First-principles data

[r2SCAN meta-GGA] Al₄CoFe₂ (I4/mmm), neutral Co_{Al}, 28-atom cell (remark: doubtful: the average over energy may be far from the value at the Fermi level itself, and can even change the other way): electronic DOS in a window of about ±0.4 eV centered on the Fermi energy = 0.568 states/eV per atom
[DFT (PBEsol)] HfO₈RuTi₂ (Pmmm), vanadium on the Ti site (site 2 of 2), 1 in 6 (remark: not the ground state): electronic DOS in a window of about ±0.4 eV centered on the Fermi energy = 0.377 states/eV per atom, spin polarization near EF = -21.61 %, net spin magnetisation per cell = 5.918 μ_B, largest local magnetic moment (spin contribution) = 1.083 μ_B
[OFR2] Hf5Mo5Ge6 (P321), neutral Mo vacancy (13-fold site), 32-atom cell: electronic DOS in a window of about ±0.4 eV centered on the Fermi energy = 0.627 states/eV per atom
[r²SCAN+D3(BJ)] Al₄PdPt₃Sr₂ (P4̄m2): electronic DOS in a window of about ±0.4 eV centered on the Fermi energy = 0.460 states/eV per atom